DFT results

With HISS, we obtain for N on the O site in θ-Al2O3 in C2/m (O site, CN = 3 (Al), d_avg = 1.79 Å, M = 0 μB (q = +1), 1 μB (q = 0)) (remark: a lower electronic state was found; such values missed their lab check) a structural relaxation energy of the q = +1 state from the atomic positions of the q = 0 state of 2.42 eV, a Huang–Rhys S of the final charge state +1 after a vertical transition at the geometry of charge state 0 of 26, an effective phonon energy ħΩ in charge state +1, along the +1/0 configuration coordinate of 90 meV, a structural relaxation energy of the q = 0 state from the atomic positions of the q = +1 state of 5.14 eV, a Huang–Rhys S of the final charge state 0 after a vertical transition at the geometry of charge state +1 of 110 and an effective phonon energy ħΩ in charge state 0, along the +1/0 configuration coordinate of 46 meV.
Calculations on the gas-phase ligand-exchange reaction ZrCl4 + BBr3 → ZrBrCl3 + BBr2Cl with r2SCAN-D4//ωB97X-D3(BJ) (remark: not checked against measurements) yield a molar reaction enthalpy Δ_rH at T = 298 K of -10.2 kJ mol⁻¹.
With RPBE on rescaled rev-vdW-DF2 geometries, we obtain for one antimony atom incorporated on the silicon sublattice of TiSi at 5.0 Å below the Si/Ti-terminated (210) face (b < c < a setting) (remark: the same calculation in rev-vdW-DF2 missed its lab check on pure metals) a Sb-on-Si defect formation energy E_f (chemical potentials: gas-phase SbH3 − 3/2 H2 for Sb, elemental solid for Si) of 0.92 eV.
With DD-PBE0 on HSE06 geometries, we obtain for Fe on the Ga site neighboring F on the O site in beta-Ga2O3 in C2/m (charge 0, spin 2, on the O site with 3 Ga at a mean 1.91 Å and the Ga site with 6 O at a mean 2.00 Å, about C1 symmetry, nucleus: O with 3 Ga at 1.86 to 2.01 Å and 1 Fe at 2.19 Å, 2.19 Å from the atom with the most spin, mean of 2 alike) a ¹⁷O hyperfine coupling (A_xx + A_yy + A_zz)/3 of -9.21 MHz, an A_dip(¹⁷O) (A∥ = A_iso + 2A_dip) of -1.73 MHz and an atomic spin population (Voronoi partitioning) of 0.041 electrons.
With r2SCAN, we obtain for the bound vacancy–helium pair in Pt in Fm-3m (nearest neighbors of He: 12 Pt) (remark: run without spin, though r2SCAN would give the crystal moments) a He LVM energy (lowest of 3 modes, fixed host) of 57 meV, a ħω_2 of He in the frozen host (ω_1 ≤ ω_2 ≤ ω_3) of 57 meV and a highest vibrational mode energy ħω of He (host atoms fixed) of 57 meV.
With HSE06 on r2SCAN+rVV10 geometries, we obtain for Si/Ce co-substituted Pca2₁ ZrO2 (Si on 3.12% of cation sites, Ce on 3.12% of cation sites) (zero stress, single Zr30SiCeO64 SQS, lowest-energy unconstrained switching path found, 32 f.u. reversed) a calculated bandgap energy (at the transition state) of 4.03 eV.
Calculations on a 5-atom Sn cluster on bare TiC(100) (unreacted with the surface) with r2SCAN+rVV10 (remark: this method missed its lab check; a larger cell may hold a lower, longer shape) yield an energy change on going from the flat-lying to the heaped or upright form of 1.25 eV.
With PBEsol, we obtain for the band of the bend of NH bonded to Al and Hf (mixed with the antisymmetric Al-N stretch of NH bonded to three Al; the lower in wavenumber of 2 such; one mode per cell) at the reacting site after the step N-H* + Hf(NEtMe)4 → N-Hf(NEtMe)3* + HNEtMe on NH2/H-terminated AlN(10-10) (one NH2 on each surface Al, one H on each surface N) (cell covering 0.9 square nanometres) (remark: not checked against measurements; the product may have lower forms) a per-cell infrared absorption intensity for light polarized normal to the surface of 0.9 km/mol.
Calculations on B2H6 on rutile TiO2(110) with a chlorinated surface of 2.6 terminal and 2.6 bridging Cl per nm² (intact molecule, surface coverage 0.87 nm^-2) with r2SCAN+rVV10 (remark: at best metastable, as a reacted form is lower in r2SCAN+rVV10) yield a deformation energy of the surface of 0.05 eV, an adsorbate contribution to the deformation energy of 0.02 eV, an interaction energy of the strained adsorbate and surface in the distortion/interaction analysis of -0.74 eV and a ΔE_c,nl on adsorption (nonlocal dispersion term) of -0.31 eV.
Calculations on a slab model of the monoclinic Hf0.5Zr0.5O2 (110) surface (P21/c, free-standing, 8 cation layers) (interleaved Hf and Zr planes, top and bottom surfaces each with 3 NH3 adsorbed per 38 Å² cell) with r2SCAN+rVV10 (remark: not checked against measurements; some molecules are loosely bound and turn easily; sensitive to the arrangement of H) yield a Bader charge averaged over O sites bound to 3 cations on the face of lower vacuum level of -1.31 e, a mean bond distance of OH attached to 1 cation on the side with the lower vacuum level of 2.04 Å and an average Bader charge of OH bonded to 1 cation on the surface with the lower vacuum level of -0.71 e.
Calculations on Li/P co-doped zinc-blende GaN (12.5% Li and 12.5% P, as fractions of cation sites) (fully relaxed, single Ga36Li6P6N48 SQS) with HSE06 on r2SCAN+rVV10 geometries (remark: not checked against measurements) yield an energy difference from the wurtzite phase, E − E_wurtzite of -78.1 meV per formula unit.
With r2SCAN, we obtain for Mo_i in amorphous Ge2As3Se5 (Fermi energy at midgap) (remark: not checked against measurements; a learned potential made the glass; no lower charge was tried; the guest binds to a flaw of the glass in some cells) a preferred charge state of 0.00 e.
With HSE06, we obtain for Cu on the Si site in 3C-CSi (3C polytype, charge -2, spin 1/2, about C1 symmetry, nucleus: Cu with 4 C at 2.01 to 2.04 Å, part of the defect and with the most spin) (remark: transition-metal guests' couplings missed their lab check; the orbital term is left out, and may be large) a ⁶³Cu anisotropic hyperfine constant b (A∥ = a + 2b) of -132 MHz.
With HISS, we obtain for As on Si's site next to interstitial Cl in diamond cubic Si in Fd-3m (net spin 1 μB at charge +1 and 0 μB at charge 0, in a metastable form at charge 0) (remark: one charge is never the lowest (negative U); such values missed their lab check) a structural relaxation energy of the q = +1 state from the atomic positions of the q = 0 state of 0.33 eV and a structural relaxation energy of the q = 0 state from the atomic positions of the q = +1 state of 0.24 eV.
Calculations on the first transition state in the aqueous cleavage of the In-N bond of In(NH2)2(NH3)-NHIn(NH2)2(NH3) (a cluster model of InN) by H2O2 (keeping its O-O bond) (3 further explicit waters, etchant at 1 mol/L, a path on which the metal first binds the new group; at this point: In-O forms) with B3LYP-D4/C-PCM yield an interatomic distance r(In-N) for the bond to the departing group of 2.174 Å, a magnitude of the unstable-mode frequency of 99 1/cm, a length of the partially formed In-O bond of 2.876 Å and a forming bond–leaving group bond angle of 76 degrees.
With r2SCAN on r2SCAN+rVV10 geometries, we obtain for the adsorbed product of the step O-Zr(NMe2)3* + H2O → O-Zr(NMe2)2(OH)* + HNMe2 (earlier: Zr(NMe2)4 binds at O-H and loses NMe2 as HNMe2) on hydroxylated (-111) face of monoclinic-phase HfO2 bearing 2.3 terminal and 2.3 bridging OH groups per square nanometer (surface concentration Γ = 0.76 nm⁻²) (remark: the product may have lower forms) a vacuum-level shift upon adsorption (vs. the adsorbate-free surface) of -0.68 eV.